Computed values

When tetragonal ordered Cs<sub>0.5</sub>Rb<sub>0.5</sub>PbBr<sub>3</sub> (P4/mmm) is calculated with r2SCAN, the energy of formation is -1.56 eV/atom.
We ran rev-vdW-DF2 on monoclinic intermetallic TiCrNb<sub>16</sub> (C2/m) and found that its density of states within about 0.4 eV of the Fermi level is 1.409 states/eV per atom.
We ran mTASK on C6H12AgN2O8 (P-1) (at 8 GPa) (remark: doubtful: the average over energy may be far from the value at the Fermi level itself, and can even change the other way) and found that its density of states within about 0.4 eV of the Fermi level is 0.096 states/eV per atom.
We ran HSE06 on monoclinic copper cadmium gallium sulfide CuCdGaS<sub>3</sub> (Cm) and found that its calculated band gap is 1.41 eV.